mTASK run on La3ScO6 (Amm2), neutral lanthanum vacancy defect (Vac_La) (site 2 of 2), supercell of 30 atoms finished: largest single-site spin moment (m_max) = 0.577 Bohr magnetons
HISS run on Ba2Fe2OSe2F2(1 0 0) slab (I4/mmm), d_slab = 8.2 Å finished: largest single-site spin moment (m_max) = 3.486 Bohr magnetons
LAK run on LiSrCrF6 (P312) finished: largest single-site spin moment (m_max) = 2.841 Bohr magnetons
r2SCAN meta-GGA run on CaFeTeO6 (P312) finished: largest single-site spin moment (m_max) = 3.402 Bohr magnetons